orthorhombic RbCdHg₃As₃ (Pmm2, No. 25) by PBE (remark: doubtful: the cell and its end members may not have kept one structure) → alloy formation enthalpy from the P4/mmm parent compounds RbHg₄As₃ and RbCd₄As₃ 26.45 meV/atom
orthorhombic RbCd₃HgAs₃ (Pmm2, No. 25) by MACE-MPA-0 (machine-learned potential) (remark: doubtful: the cell and its end members may not have kept one structure) → alloy formation enthalpy from the P4/mmm parent compounds RbHg₄As₃ and RbCd₄As₃ 4.645 meV/atom
RbCd2Hg2As3 (P-4m2) by LAK (remark: doubtful: it includes the strain energy of another functional's geometry) → alloy formation enthalpy from the P4/mmm parent compounds RbHg₄As₃ and RbCd₄As₃ 68.97 meV/atom